First-principles data

Compound, Symmetry, Case, Functional, Remark, Result
cesium strontium fluoride (CsSrF₃), R3̄c, "Cs-site K (K_Cs), substituted fraction x = 1/6", PBEsol, -, computed width of the largest electronic gap close to EF 6.341 eV; computed E_gap (HOMO-LUMO) 6.341 eV
L12 FePt3, Pm-3m, -, PBEsol+DMFT, not the ground state, largest paramagnetic-state d-shell local moment at long times 2.935 Bohr magnetons; largest instantaneous d-electron local moment 3.072 Bohr magnetons
(112̄0)-oriented NiBa₂P surface, R3m, 4.1 Å thin film, r2SCAN, doubtful: it includes the strain energy of another functional's geometry, γ_surf 0.49 J m⁻²
RhPt2Al4, C2/m, -, r²SCAN+SOC, -, DOS near EF (about ±0.4 eV) 0.158 states/eV per atom
Ir₃Co₅Rh, Imm2, -, MACE-MPA-0 (machine-learned potential), -, formation energy from the elements 0.05 eV/atom
Ga5Al2As7, Imm2, "neutral As-on-Ga antisite (site 3 of 3), 28-atom cell", LDA, -, computed E_gap (HOMO-LUMO) 0.190 eV
CaMnGe2O7, C2, "Cl substituting for O (site 2 of 4), 1 in 21", PBEsol, -, cell spin magnetic moment 10 Bohr magnetons; max. atomic spin moment ms 3.122 Bohr magnetons
LiTaCoAl, F-43m, "neutral Li-on-Ta antisite, 32-atom cell", rev-vdW-DF2, "doubtful: the moment doesn't fit the electron count, so bands are partly filled on this k-mesh", cell spin magnetic moment 2.708 Bohr magnetons; max. atomic spin moment ms 0.264 Bohr magnetons
pentavanadium octasulfide (V₅S₈), C2/m, "vanadium-site Li (Li_V) (site 1 of 3), substituted fraction x = 1/10", HSE06, -, computed width of the largest electronic gap close to EF 0.755 eV; computed E_gap (HOMO-LUMO) 0.755 eV; cell spin magnetic moment 14 Bohr magnetons; max. atomic spin moment ms 1.974 Bohr magnetons
Al2PAs, Pca21, "(100) surface, 13.6 Å film", mTASK, -, conduction band minimum below the vacuum level 3.43 eV
Sn₃Pb₃Se₂Te₄, C2/m, -, HSE06, -, computed width of the largest electronic gap close to EF 0.450 eV; computed E_gap (HOMO-LUMO) 0.450 eV
beta-tungsten diphosphide, -, "W-site Au (Au_W), substituted fraction x = 1/12", PBEsol, -, ΔE_sub 3.49 eV
Ag3Sn, P63/mmc, "(0001) surface, 4.7 Å film", WC, -, γ_surf 0.91 J m⁻²
Ga₄TeSe₃, Pmn2₁, "Te-site Br (Br_Te), substituted fraction x = 1/4", HSE06+D3(BJ), doubtful, computed width of the largest electronic gap close to EF 1.059 eV
AlSe, P63mc, "sheet, 1 layer", r²SCAN+D3(BJ), -, computed band-gap energy 2.30 eV
ZnBeTe₂, Pmn2₁, "Te-site Bi (Bi_Te) (next to 3 Be and 1 Zn), substituted fraction x = 1/16", HSE06, -, computed width of the largest electronic gap close to EF 2.307 eV; computed E_gap (HOMO-LUMO) 0.000 eV